Formula & Case & Functional & Remark & Result \\
\hline
CH3O_ads → CH3_ads + O_ads step on the Ru/Si-terminated surface of CsCl-type RuSi(110) & - & optB88-vdW//rev-vdW-DF2 & the same calculation in rev-vdW-DF2 missed its lab check; the program warned about an electronic state & activation energy from the adsorbed reactant 1.61 eV \\
the reaction SiOH* → OH* + Si* on Ru(0001) & - & rev-vdW-DF2 & this method missed its lab check & activation energy from the adsorbed reactant 1.35 eV \\
elementary step *CH2C(CH)N → *CH2CCH + *N on the Ni/Si-terminated (010) facet of NiSi in the cell setting with b < a < c & - & optB88-vdW//rev-vdW-DF2 & the same calculation in rev-vdW-DF2 missed its lab check & activation energy from the adsorbed reactant 1.34 eV \\
surface reaction MoO(ads) → Mo(ads) + O(ads) on Mo(110) & - & r2SCAN+rVV10//rev-vdW-DF2 & the same calculation in rev-vdW-DF2 missed its lab check & activation energy from the adsorbed reactant 0.21 eV \\
reaction Co(iPr-dad)2* → Co(iPr-dad)* + iPr-dad* on Si-terminated CoSi2(111) & iPr-dad: 1,4-diisopropyl-1,4-diazabutadiene & r2SCAN+rVV10//rev-vdW-DF2 & the same calculation in rev-vdW-DF2 missed its lab check; DFT didn't follow the whole path & activation energy from the adsorbed reactant 0.35 eV; transition-state energy relative to the gas-phase reactant -1.09 eV \\
the reaction CH2CCHCH* → C2H2* + CH2C* on Ir(111) & - & rev-vdW-DF2 & this method missed its lab check & activation energy from the adsorbed reactant 1.03 eV \\
dissociation of adsorbed SiI2(CH3)2 into adsorbed SiI(CH3)2 and I on Cu(111) & - & optB88-vdW//rev-vdW-DF2 & the same calculation in rev-vdW-DF2 missed its lab check & activation energy from the adsorbed reactant 0.48 eV; transition-state energy relative to the gas-phase reactant -0.37 eV \\
cyclo[C(CHCH3)CHCHCHCH]* → cyclo[C(CHCH2)CHCHCHCH]* + H* on Ni(111) & - & optB88-vdW//rev-vdW-DF2 & the same calculation in rev-vdW-DF2 missed its lab check & activation energy from the adsorbed reactant 0.68 eV; transition-state energy relative to the gas-phase reactant -2.02 eV \\
formation of MoOCl2* and OH* from MoO(OH)Cl2* on the Mo/N-terminated (001) facet of β-phase Mo2N & - & r2SCAN+rVV10//rev-vdW-DF2 & the same calculation in rev-vdW-DF2 missed its lab check; may include the slab's own magnetism & activation energy from the adsorbed reactant 1.05 eV \\
splitting of surface-bound HCl into adsorbed chlorine and hydrogen atoms on Al/Co-terminated CoAl(110) & - & RPBE//rev-vdW-DF2 & the saddle is mainly another motion than the bond's breaking & activation energy from the adsorbed reactant 0.22 eV; transition-state energy relative to the gas-phase reactant 0.21 eV \\
the reaction CH2CH* → CH2C* + H* on Si/Ti-terminated C54-TiSi2(131) (axes a < b < c) & - & RPBE//rev-vdW-DF2 & - & activation energy from the adsorbed reactant 0.79 eV \\
elementary step Nb(CH3)Cl2* + * → Nb(CH3)Cl* + Cl* on NbSi2(10-12) with Si termination & - & optB88-vdW//rev-vdW-DF2 & the same calculation in rev-vdW-DF2 missed its lab check; the surface itself rearranges & activation energy from the adsorbed reactant 0.55 eV \\
the reaction RhO(Cp)* → Rh(Cp)* + O* on Rh(211) & - & r2SCAN+rVV10//rev-vdW-DF2 & the same calculation in rev-vdW-DF2 missed its lab check; a bond is so stretched that an adsorbate may be little more than its pieces; the barrier may be far too high, as the path may not begin at the reactant's lowest pose; the slab's lower magnetic state isn't used & activation energy from the adsorbed reactant 0.60 eV \\
Ta((CH3)3CNH2)(NH)(ad) → Ta(NH)(ad) + (CH3)3CNH2(ad) (ε-TaN(10-11) slab, N termination) & - & RPBE//rev-vdW-DF2 & the barrier may be far too high, as the path may not begin at the reactant's lowest pose & activation energy from the adsorbed reactant 1.34 eV \\
elementary step SiF2I2* + * → SiFI2* + F* on NiSi2(111) with Si termination & - & optB88-vdW//rev-vdW-DF2 & the same calculation in rev-vdW-DF2 missed its lab check; only an estimate, as no saddle converged & activation energy from the adsorbed reactant 0.44 eV; transition-state energy relative to the gas-phase reactant -0.17 eV \\
the reaction CH3I* → CH3* + I* on Co/Si-terminated CoSi(100) & - & r2SCAN+rVV10//rev-vdW-DF2 & the same calculation in rev-vdW-DF2 missed its lab check; the slab's lower magnetic state isn't used & activation energy from the adsorbed reactant 0.58 eV; transition-state energy relative to the gas-phase reactant -0.57 eV \\
decomposition of adsorbed Al(CH2CHCH2)(C2H5)2 to adsorbed Al(C2H5)2 and adsorbed CH2CHCH2 on Al/Ni-terminated NiAl(110) & - & rev-vdW-DF2 & this method missed its lab check & activation energy from the adsorbed reactant 0.15 eV; transition-state energy relative to the gas-phase reactant -1.33 eV \\
the reaction WF5* → WF4* + F* on W(110) & - & optB88-vdW//rev-vdW-DF2 & the same calculation in rev-vdW-DF2 missed its lab check; the saddle is mainly another motion than the bond's breaking & activation energy from the adsorbed reactant 0.28 eV \\
dissociation of adsorbed cyclo[CCCH2CHCHCCHCH] into cyclo[CCCH2CHCCCHCH]* and H* on Al/Ir-terminated IrAl(110) & - & rev-vdW-DF2 & this method missed its lab check & activation energy from the adsorbed reactant 1.09 eV \\
elementary step HCN* + * → CH* + N* on RuAl(100) with Al termination & - & rev-vdW-DF2 & this method missed its lab check & activation energy from the adsorbed reactant 1.62 eV; transition-state energy relative to the gas-phase reactant 0.08 eV \\
the reaction MoHCp2* → MoH(Cp)* + (Cp)* on Si-terminated tetragonal MoSi2(112) & - & r2SCAN+rVV10//rev-vdW-DF2 & the same calculation in rev-vdW-DF2 missed its lab check & activation energy from the adsorbed reactant 1.08 eV \\
dissociation of adsorbed CH2CNHCH into adsorbed CH2CNHC and H on Co(0001) & - & RPBE//rev-vdW-DF2 & - & activation energy from the adsorbed reactant 0.70 eV \\
the reaction CH2CH(O)CH2NC* → CH2CHCH2NC* + O* on Ni-terminated δ-Ni2Si(100) (axes b < a < c) & - & rev-vdW-DF2 & this method missed its lab check & activation energy from the adsorbed reactant 0.49 eV \\
reaction SiBr2I* → SiBr2* + I* on Si-terminated ZrSi2(021) (axes c < a < b) & - & r2SCAN+rVV10//rev-vdW-DF2 & the same calculation in rev-vdW-DF2 missed its lab check & activation energy from the adsorbed reactant 0.05 eV \\